Simulation summary

When Ba2SiSe3S2 (Cm, No. 8) is calculated with r2SCAN50 (remark: doubtful: it includes the strain energy of another functional's geometry), the energy of mixing from Ba2SiSe5 and Ba2SiS5 in the Cm structure is 19.71 meV/atom.